crystal & symmetry & case & method & remark & formation energy [eV per atom] \\
\hline
Sc3Au2Zn3 & P-62m & - & HSE06 & - & -0.53 \\
Sc2NaCuO4 & R-3m & 2 + 2 superlattice & SevenNet-l3i5 (machine-learned potential) & - & -2.49 \\
tetragonal CuHf₂As₃ & P4̄m2 & - & HSE06 & - & -0.75 \\
tetragonal B₂CSe & I4̄2d & - & r2SCAN & - & 0.02 \\
trigonal Ti₂SnS₃Se₃ & P3m1 & - & optB88-vdW & doubtful: it includes the strain energy of another functional's geometry & -0.97 \\
WRuCoIr & Pmmm & - & LDA & doubtful: it includes the strain energy of another functional's geometry & -0.17 \\
CaAl2SiGeO8 & P3 & - & PBEsol & - & -2.75 \\
tetragonal HfPt₆Ga & P4/mmm & - & rev-vdW-DF2 & - & -0.80 \\
tetragonal WRu₂Si & P4/mmm & - & r2SCAN+rVV10 & doubtful: it includes the strain energy of another functional's geometry & -0.36 \\
Mg2Zn3S4Te & R3m & - & SevenNet-0 (machine-learned potential) & - & -0.89 \\
tetragonal Mo₂Ge₃ & I4/mmm & - & r2SCAN+SOC & - & 0.05 \\
rhombohedral Ga₇As₄Sb₃ & R3m & - & LDA & doubtful: it includes the strain energy of another functional's geometry & -0.22 \\
tetragonal CaZnIn & I4/mmm & - & WC & doubtful: it includes the strain energy of another functional's geometry & -0.30 \\
In3Al2AsSb4 & R3m & - & HSE06 & - & -0.27 \\
monoclinic PbZn₃TeSe₂S & Pm & - & r2SCAN+SOC & - & -0.63 \\
orthorhombic SrInGaSe₄ & I222 & - & r2SCAN+D4 & - & -1.19 \\
Na2AgBi & Cmcm & - & PET-OMAD-S+D3(BJ) (machine-learned potential) & - & -0.25 \\
rhombohedral SrPbTe₂ & R3̄m & - & MACE-MPA-0 (machine-learned potential) & - & -1.08 \\
hexagonal IrCuAl₂ & P6₃mc & - & MACE-MPA-0 (machine-learned potential) & - & -0.55 \\
monoclinic Y₂SnS₄ & C2/m & - & HSE06 & - & -1.74 \\
tetragonal YInAl₂N₄ & I4̄ & - & PET-OMAD-S (machine-learned potential) & - & -1.08 \\
hexagonal Zr₃CoPtNiAl₃ & P6̄ & - & SCAN+rVV10 & doubtful: it includes the strain energy of another functional's geometry & -0.90 \\
tetragonal Zr₂RhHg & P4/mmm & - & PET-OMat-S (machine-learned potential) & - & -0.44 \\
monoclinic B₅P₂AsBi₂ & C2 & - & optPBE-vdW & - & 0.23 \\